DFT results

* gas-phase reaction Hf(NEt2)4 + H2O → Hf(NEt2)3(OH) + HNEt2: ωB97M-V//PBE0-D3(BJ) (remark: not checked against measurements) reaction enthalpy at 298 K -66.9 kJ/mol, reaction free energy at 298 K and 1 bar -80 kJ/mol, reaction free energy at 500 K and 1 bar -91 kJ/mol, reaction free energy at 700 K and 1 bar -103 kJ/mol
* gas-phase reaction Ti(OiPr)4 + H2S → Ti(OiPr)3(SH) + iPrOH: ωB97M-V//PBE0-D3(BJ) (remark: not checked against measurements) reaction enthalpy at 298 K 35.5 kJ/mol, reaction free energy at 298 K and 1 bar 24 kJ/mol, reaction free energy at 500 K and 1 bar 13 kJ/mol, reaction free energy at 700 K and 1 bar 2 kJ/mol
* gas-phase reaction SiHBr3 → SiBr2 + HBr: ωB97M-V//PBE0-D3(BJ) (remark: not checked against measurements) reaction enthalpy at 298 K 209.3 kJ/mol
* the gas-phase abstraction WF6 + CH3 → WF5 + CH3F: ωB97M-V//ωB97X-D3(BJ) (remark: this method missed its lab check on transition metals' reaction enthalpies; strong spin-orbit coupling is left out) enthalpy of reaction at 298 K 24.5 kJ/mol, Gibbs free energy change for the reaction at 100 °C and 1 bar 6.6 kJ/mol, Gibbs free energy change for the reaction at 200 °C and 1 bar 2.7 kJ/mol, Gibbs free energy change for the reaction at 300 °C and 1 bar -0.6 kJ/mol, Gibbs free energy change for the reaction at 400 °C and 1 bar -3.7 kJ/mol
* gas-phase reaction PtF5 → PtF4 + F: RPBE//PBE0-D3(BJ) (remark: not checked against measurements; spin-orbit coupling is treated only roughly) reaction enthalpy at 298 K 141.3 kJ/mol
* gas-phase reaction Ru(CH2CHCH2)2(cod) → Ru(CH2CHCH2)(cod) + CH2CHCH2, cod: 1,5-cyclooctadiene: optB88-vdW//PBE0-D3(BJ) (remark: not checked against measurements) reaction enthalpy at 298 K 245.5 kJ/mol
* gas-phase reaction Rh(acac)(cod) + H2 → RhH(cod) + Hacac, acac: acetylacetonato, cod: 1,5-cyclooctadiene: r2SCAN-D4//PBE0-D3(BJ) (remark: not checked against measurements) reaction enthalpy at 298 K 183.6 kJ/mol
* gas-phase reaction Ru(EtCp)(dmpd) + C6H5OH → Ru(OC6H5)(dmpd) + EtCpH, second reactant: a molecular model of a phenolic hydroxyl; surface modeled: an oxidised carbon mask, or a resist; EtCpH: 1-ethylcyclopentadiene, dmpd: 2,4-dimethylpentadienyl: ωB97M-V//ωB97X-D3(BJ) (remark: not checked against measurements) enthalpy of reaction at 298 K 206.2 kJ/mol, Gibbs free energy change for the reaction at 100 °C and 1 bar 196.2 kJ/mol, Gibbs free energy change for the reaction at 200 °C and 1 bar 194.4 kJ/mol, Gibbs free energy change for the reaction at 300 °C and 1 bar 192.8 kJ/mol, Gibbs free energy change for the reaction at 400 °C and 1 bar 191.4 kJ/mol
* the gas-phase reaction HfMe4 + HF → HfMe3F + CH4: CCSD(T)//PBE0-D3(BJ) reaction enthalpy at 298 K -243.3 kJ/mol
* gas-phase reaction BH2(vinyl) → BH3 + C2H2: CCSD(T)//PBE0-D3(BJ) (remark: not checked against measurements) reaction enthalpy at 298 K 198.3 kJ/mol
* gas-phase reaction NbH3Cp2 → NbH2Cp2 + H: r2SCAN-D4//PBE0-D3(BJ) (remark: not checked against measurements) reaction enthalpy at 298 K 251.2 kJ/mol
* abstraction TaCl5(g) + SiCl3(g) → TaCl4(g) + SiCl4(g): ωB97M-V//ωB97X-D3(BJ) (remark: this method missed its lab check on transition metals' reaction enthalpies; strong spin-orbit coupling is left out) enthalpy of reaction at 298 K -122.7 kJ/mol, Gibbs free energy change for the reaction at 100 °C and 1 bar -121.1 kJ/mol, Gibbs free energy change for the reaction at 200 °C and 1 bar -120.5 kJ/mol, Gibbs free energy change for the reaction at 300 °C and 1 bar -119.8 kJ/mol, Gibbs free energy change for the reaction at 400 °C and 1 bar -119.0 kJ/mol
* the gas-phase reaction Li(NEt2) → Li(NHEt) + C2H4: r2SCAN-D4//PBE0-D3(BJ) (remark: not checked against measurements) reaction enthalpy at 298 K 92.2 kJ/mol
* gas-phase reaction Se(OiPr)2 + NH3 → Se(NH2)(OiPr) + iPrOH: ωB97M(2)//PBE0-D3(BJ) (remark: not checked against measurements) reaction enthalpy at 298 K 3.0 kJ/mol
* gas-phase reaction Mo(iPrCp)2H2 + NH3 → Mo(iPrCp)H2(NH2) + iPrCpH: r2SCAN-D4//PBE0-D3(BJ) (remark: not checked against measurements) reaction enthalpy at 298 K 206.2 kJ/mol
* the gas-phase reaction Al(CH3CH(CH2)CH3)2(CH3) → AlH(CH3CH(CH2)CH3)(CH3) + CH3C(CH2)CH3: PBE0-D3(BJ) (remark: the same calculation in ωB97M-V missed its lab check) reaction enthalpy at 298 K 113.1 kJ/mol, ΔS at 298 K and 1 bar 174 J/(mol K)
* gas-phase reaction HN(CH3)2 → CH3NHCH2 + H: RPBE//PBE0-D3(BJ) (remark: not checked against measurements) reaction enthalpy at 298 K 354.7 kJ/mol
* gas-phase reaction InMe2Cl + HF → InMeFCl + CH4: PBE0-D3(BJ) (remark: not checked against measurements) reaction enthalpy at 298 K -76.3 kJ/mol, reaction entropy change at 298 K, 1 bar 0 J/(mol K)
* metathesis reaction GeH4 + Al(CH3)3 → GeH3CH3 + AlH(CH3)2 in the gas phase: CCSD(T)//ωB97X-D3(BJ) (remark: not checked against measurements) enthalpy of reaction at 298 K 13.9 kJ/mol
* the gas-phase reaction B(NiPr2)3 → BH(NiPr2)2 + iPrN=CMe2: r2SCAN-D4//PBE0-D3(BJ) (remark: not checked against measurements) reaction enthalpy at 298 K 78.7 kJ/mol
* the gas-phase ligand exchange ZnCl2 + AlH(CH3)2 → ZnHCl + Al(CH3)2Cl: PW6B95-D3(BJ)//ωB97X-D3(BJ) (remark: not checked against measurements) enthalpy of reaction at 298 K -61.2 kJ/mol
* gas-phase reaction BMe2(NiPr2) → BMe2(NHiPr) + propene: CCSD(T)//PBE0-D3(BJ) (remark: not checked against measurements) reaction enthalpy at 298 K 50.0 kJ/mol
* gas-phase reaction Cu(acac) + H2O → Cu(OH) + Hacac, acac: acetylacetonato: PBE0-D3(BJ) (remark: not checked against measurements) reaction enthalpy at 298 K 108.4 kJ/mol, reaction entropy change at 298 K, 1 bar 34 J/(mol K)
* the gas-phase reaction SnH3(OSiMe3) → SnH2 + SiMe3(OH): ωB97M(2)//PBE0-D3(BJ) (remark: not checked against measurements) reaction enthalpy at 298 K 114.6 kJ/mol
* reaction of SiCl4 with HCOOH to form SiCl3OCHO and HCl in the gas phase: ωB97M-V//ωB97X-D3(BJ) enthalpy of reaction at 298 K 1.3 kJ/mol, Gibbs free energy change for the reaction at 100 °C and 1 bar 3.4 kJ/mol, Gibbs free energy change for the reaction at 200 °C and 1 bar 4.2 kJ/mol, Gibbs free energy change for the reaction at 300 °C and 1 bar 4.9 kJ/mol, Gibbs free energy change for the reaction at 400 °C and 1 bar 5.5 kJ/mol
* gas-phase silylation Pt(CH3)3Cp + SiH4 → Pt(SiH3)(CH3)3 + CpH: ωB97M-V//ωB97X-D3(BJ) (remark: not checked against measurements; a species has a lower, rearranged form) enthalpy of reaction at 298 K 75.9 kJ/mol, Gibbs free energy change for the reaction at 100 °C and 1 bar 62.0 kJ/mol, Gibbs free energy change for the reaction at 200 °C and 1 bar 58.2 kJ/mol, Gibbs free energy change for the reaction at 300 °C and 1 bar 54.3 kJ/mol, Gibbs free energy change for the reaction at 400 °C and 1 bar 50.5 kJ/mol
* gas-phase reaction SiCl(CH3)3 + Si(NH2)3 → Si(CH3)3 + SiCl(NH2)3, second reactant: a molecular model of a K centre, which is a threefold Si with an unpaired electron; surface modeled: silicon nitride: CCSD(T)//ωB97X-D3(BJ) (remark: not checked against measurements) enthalpy of reaction at 298 K -9.9 kJ/mol
* gas-phase silylation Cu(hfac)(vtms) + SiH4 → Cu(SiH3)(vtms) + Hhfac, Hhfac: hexafluoroacetylacetone (enol), hfac: hexafluoroacetylacetonate, vtms: vinyltrimethylsilane, SiC5H12: r2SCAN-D4//ωB97X-D3(BJ) (remark: not checked against measurements) enthalpy of reaction at 298 K 159.0 kJ/mol
* gas-phase reaction SiBr3Cl → SiBr3 + Cl: PBE0-D3(BJ) (remark: not checked against measurements) reaction enthalpy at 298 K 426.0 kJ/mol, ΔS at 298 K and 1 bar 142 J/(mol K)
* metathesis reaction AlH(CH3)2 + Al(C2H5)3 → Al(C2H5)(CH3)2 + AlH(C2H5)2 in the gas phase: CCSD(T)//ωB97X-D3(BJ) (remark: not checked against measurements) enthalpy of reaction at 298 K 0.5 kJ/mol
* the gas-phase abstraction HfI4 + SiH3 → HfI3 + SiH3I: CCSD(T)//ωB97X-D3(BJ) (remark: the same calculation in ωB97M-V missed its lab check on transition metals' reaction enthalpies; strong spin-orbit coupling is left out) enthalpy of reaction at 298 K 49.4 kJ/mol
* gas-phase reaction CHF3 → CHF2 + F: RPBE//PBE0-D3(BJ) (remark: not checked against measurements) reaction enthalpy at 298 K 498.3 kJ/mol